Calculated properties

With PBEsol, we obtain for monoclinic CsAgLi2Sn2S4 (Cm, No. 8) a mass per unit volume of 3.598 g/cm^3, a mean NN distance of 2.551 Å, a unit-cell parameter a of 15.08 Å, a unit cell dimension b of 3.899 Å, a unit cell dimension c of 11.56 Å and a conventional-cell β of 122.7 deg.
With HSE06, we obtain for hexagonal TaRhPt (P63/mmc, No. 194) a mean atomic volume of 15.4 Å^3/atom.
Calculations on triclinic ZnGa2STe2Se (P1, No. 1) ((100) plane strained biaxially by +1.6%) with r²SCAN0 yield a calculated band gap of 2.58 eV.
Calculations on cubic Pd3In (Pm-3m, No. 221) (+2% strain along [001], no Poisson relaxation) with HSE06 yield an average DOS within approximately ±0.2 eV of the Fermi level of 0.463 states/eV per atom, a Fermi velocity averaged over the Fermi surface of 5.491 10⁵ m/s, a strain energy per atom of 3.185 meV per atom and a uniaxial stress (+ tensile, − compressive) of 3.136 GPa.
Calculations on monoclinic Lu4S4TeSe (C2/m, No. 12) (in the unit cell of Y4S4TeSe) with r²SCAN yield a calculated band gap of 2.26 eV.
Calculations on orthorhombic KBaTi2O6 (Pmm2, No. 25) with MACE-MPA-0 (machine-learned potential) yield a Voigt–Reuss–Hill shear modulus of 60.30 GPa, a VRH Young's modulus of 151.2 GPa, a Hill-averaged Poisson ratio of 0.254, a longitudinal acoustic velocity (polycrystalline average) of 6.218 km/s, a S-wave velocity of the polycrystalline material of 3.573 km/s and an elastic Debye temperature θ_D of 503.2 K.
With HSE06, we obtain for La2InGe3Al4 (Amm2) an average DOS within approximately ±0.2 eV of the Fermi level of 0.377 states/eV per atom.
With r²SCAN, we obtain for orthorhombic ZrGeO4 (Cmmm, No. 65) (-0.75% [100] uniaxial strain) a strain energy per atom of 0.800 meV per atom and a uniaxial stress (+ tensile, − compressive) of -2.709 GPa.
With r²SCAN, we obtain for triclinic Bi2Te2SeS (P-1, No. 2) a compression modulus of 25 GPa.
Calculations on orthorhombic ZrIrCu (Cmcm, No. 63) (at a pressure of 5 GPa) with r²SCAN yield a unit-cell parameter a of 4.156 Å, a unit cell dimension b of 9.100 Å, a unit cell dimension c of 5.061 Å, a mass per unit volume of 12.04 g/cm^3, a mean NN distance of 2.608 Å and a shortest Zr nearest-neighbour distance of 2.701 Å.
With r²SCAN, we obtain for Ti3WO8 (Immm) a mean atomic volume of 10.7 Å^3/atom.
Calculations on tetragonal CaFeO2 (P4/mmm, No. 123) with optB88-vdW+U yield a net spin moment of 1.00 Bohr magnetons per atom.